DFT results

WSe2 (3 ML, layer sequence AbA BcB AbA), bottom-up stacking notation, uppercase anions, clamped-ion calculation with symmetric dual-gate doping and 300 K carriers by DFT (LDA) (remark: not checked against measurements) => fraction of the doped electrons in layer 1 from the bottom at n = 1×10¹³ cm⁻² 0.31, fraction of the doped electrons in layer 2 from the bottom at n = 1×10¹³ cm⁻² 0.38, fraction of the doped electrons in layer 3 from the bottom at n = 1×10¹³ cm⁻² 0.31, fraction of the doped electrons in layer 1 from the bottom at n = 3×10¹³ cm⁻² 0.32, fraction of the doped electrons in layer 2 from the bottom at n = 3×10¹³ cm⁻² 0.35, fraction of the doped electrons in layer 3 from the bottom at n = 3×10¹³ cm⁻² 0.32
3L MoSe2 (AbA CaC AbA), bottom-up stacking notation, uppercase anions, clamped-ion calculation with symmetric dual-gate doping and 300 K carriers by rev-vdW-DF2 (remark: not checked against measurements) => fraction of the doped electrons in layer 1 from the bottom at n = 1×10¹³ cm⁻² 0.24, fraction of the doped electrons in layer 2 from the bottom at n = 1×10¹³ cm⁻² 0.52, fraction of the doped electrons in layer 3 from the bottom at n = 1×10¹³ cm⁻² 0.24, fraction of the doped electrons in layer 1 from the bottom at n = 3×10¹³ cm⁻² 0.26, fraction of the doped electrons in layer 2 from the bottom at n = 3×10¹³ cm⁻² 0.47, fraction of the doped electrons in layer 3 from the bottom at n = 3×10¹³ cm⁻² 0.26